DFT results

Q: What does DFT (r2SCAN) give for an ordered alloy with Bi on 1 of 16 Si sites in Si (space group Fd-3m) (neutral Si15Bi cell of symmetry F-43m, in tension along [111], other stresses relaxed) (remark: on a k-mesh that may miss the band edges)?
A: The computed band gap (from the highest filled to the lowest empty level, so zero if the guest adds carriers, at 12.5% tensile strain) is 0.00 eV, the computed band gap (from the highest filled to the lowest empty level, so zero if the guest adds carriers, at 15% tensile strain) is 0.00 eV, the computed band gap (from the highest filled to the lowest empty level, so zero if the guest adds carriers, at 16% tensile strain) is 0.00 eV, the computed band gap (from the highest filled to the lowest empty level, so zero if the guest adds carriers, at 17.5% tensile strain) is 0.00 eV and the computed band gap (from the highest filled to the lowest empty level, so zero if the guest adds carriers, at 20% tensile strain) is 0.00 eV.